BiPt2SbAs2 (P2_1, no. 4) was studied in TPSS, where its reflectance at 589 nm equals 58.43 %, its extinction coefficient at 589 nm equals 3.562, its refractive index at 193 nm equals 1.333 and its extinction coefficient at 193 nm equals 2.330.
Within revTPSS, BaI4 (P-1, no. 2) (remark: doubtful: it includes the strain energy of another functional's geometry) is found to have an energy of formation of -1.26 eV/atom.
Within HSE06, the (10-10) surface of Al3CuTi2 (P6_3/mmc, no. 194) (13.3 Å thick film) is found to have a calculated band gap of 0.00 eV.
Substitutional Cl on the O site (site 3 of 4) in beta-gadolinium molybdate (P-42_1m, no. 113) (sublattice concentration 1/24) was studied in PBEsol+DMFT, where its largest lasting moment of a d shell in the paramagnet equals 0.842 μB and its largest instantaneous moment of a d shell equals 1.665 μB.
Within HSE06, VZrHf2N4 (R3m, no. 160) is found to have a calculated band gap of 0.00 eV.
The (100) surface of VO2 (I4/m) (15.0 Å film) was studied in HSE06 (remark: doubtful), where its electron affinity equals 6.20 eV.
VTi2O6 (Pnnm, no. 58) was studied in PBEsol, where its energy of formation equals -2.83 eV/atom.
A 2D slab of Pt2SnTiSe8 (Cm, no. 8) (3 layers thick) was studied in mBEEF (remark: doubtful: the reference from which the result counts may be unsound), where its ionization energy equals 5.75 eV.
The (101) surface of Ga3Cs2 (I4/mmm, no. 139) (5.8 Å thick film) was studied in HSE06, where its electron affinity equals 1.11 eV.
In4NPAs2 (P-42m, no. 111) was studied in mTASK, where its density of states within about 0.4 eV of the Fermi level equals 0.080 states/eV per atom.
The (001) surface of V4Pd5 (I4/mmm) (3.7 Å film) was studied in PBEsol, where its surface energy equals 2.14 J/m2.
Mn on a lattice site (12-fold site) in tungsten (Pm-3n, no. 223) (sublattice concentration 1/32) was studied in MACE-MPA-0 (machine-learned potential), where its substitution energy equals 0.05 eV.
Within HSE12s, Ca3Pd2Sn3 (C2/m) is found to have a density of states within about 0.2 eV of the Fermi level of 0.358 states/eV per atom.
The neutral Al vacancy (site 1 of 3) in ordered In0.25Al0.75P (R3m, no. 160) (32-atom supercell) was studied in PBEsol (remark: doubtful: the moment doesn't fit the electron count, so bands are partly filled on this k-mesh), where its net spin moment of the cell equals 1.222 μB and its largest spin moment on one atom equals 0.165 μB.
The (010) surface of Ga5Rh6Sc (Cmmm, no. 65) (12.8 Å thick film) was studied in optB88-vdW, where its work function equals 5.12 eV.
Within PBEsol, Pb2AlTi5 (I4/mcm, no. 140) is found to have an elastic constant C33 of 190.8 GPa, an elastic constant C44 of 54.46 GPa, a Poisson's ratio (Hill average) of 0.273, a longitudinal speed of sound in a polycrystal of 5.016 km/s, a transverse speed of sound in a polycrystal of 2.802 km/s and an elastic Debye temperature of 353.8 K.
Within r2SCAN+D4, substitutional Te on the At site in BiSAt (P2_1/m, no. 11) (sublattice concentration 1/8) is found to have a net spin moment of the cell of 0.996 μB and a largest spin moment on one atom of 0.234 μB.
The (101) surface of GaZn4Ca5 (P4/mmm, no. 123) (10.6 Å thick film) was studied in r2SCAN, where its density of states within about 0.2 eV of the Fermi level equals 0.536 states/eV per atom.
A neutral Ni vacancy in Hf2NiSi2 (C2/m) (30-atom cell) was studied in r2SCAN+rVV10 (remark: doubtful: the average over energy may be far from the value at the Fermi level itself, and can even change the other way), where its density of states within about 0.4 eV of the Fermi level equals 0.455 states/eV per atom.
Within HSE06, a neutral O interstitial in TaZn7 (Fm-3m) (32-atom cell) is found to have a density of states within about 0.4 eV of the Fermi level of 0.265 states/eV per atom.
Within PBEsol, the neutral Nb vacancy in AlNbC (P4/nmm, no. 129) (48 atoms per supercell, pure elements as reference) (remark: doubtful) is found to have a defect formation energy of 3.88 eV.
Within PBEsol, substitutional S on the O site (site 3 of 4) in mullite-type Fe4Bi2O9 (sublattice concentration 1/18) (remark: not the ground state; doubtful: the moment doesn't fit the electron count, so bands are partly filled on this k-mesh) is found to have a calculated gap between filled and empty levels of 0.000 eV.
Within r2SCAN+rVV10, the (110) surface of Cd2MgSe3 (C2/m, no. 12) (11.2 Å thick film) is found to have an ionization energy of 5.19 eV.
Co4NbTi3 (P4/mmm, no. 123) was studied in v2-sregTM, where its calculated band gap equals 0.00 eV.
The (110) surface of TaMg2N3 (C2/c, no. 15) (9.9 Å thick film) was studied in HSEsol, where its ionization energy equals 4.99 eV.
Within r2SCAN, the neutral Hf vacancy (site 4 of 4) in Hf4CN3 (C2/m, no. 12) (48 atoms per supercell, pure elements as reference) is found to have a defect formation energy of 5.01 eV.
Within r2SCAN, the (010) surface of WUC2 (Pnma, no. 62) (8.0 Å thick film) is found to have a calculated band gap of 0.00 eV.
Within HSE06, substitutional Mg on the Ga site (next to 3 As and 1 P) in ordered In0.5Ga0.5P0.25As0.75 (Pm, no. 6) (25% Mg doping) is found to have a calculated widest gap near the Fermi level of 0.892 eV and a calculated gap between filled and empty levels of 0.000 eV.
Cr substituting for Pt (next to 1 S, 2 Se and 3 Te) in Pt2S2SeTe (Cm) (1 in 12) was studied in rVV10, where its density of states within about 0.4 eV of the Fermi level equals 0.235 states/eV per atom, its spin polarisation near the Fermi level equals 6.64 %, its net spin moment of the cell equals 2.894 μB and its largest spin moment on one atom equals 2.719 μB.
The (11-20) surface of RuNi2Cu2 (R-3m) (8.9 Å film) was studied in PBEsol, where its surface energy equals 2.49 J/m2.
Substitutional Ca on the Lu site in lutetium trihydride (P-3c1, no. 165) (sublattice concentration 1/6) was studied in HSE06, where its substitution energy equals 2.23 eV.
Sb substituting for S in chalcopyrite CuAlS2 (I-42d) (1 in 16) was studied in r2SCAN, where its net spin moment of the cell equals 0.998 μB and its largest spin moment on one atom equals 0.210 μB.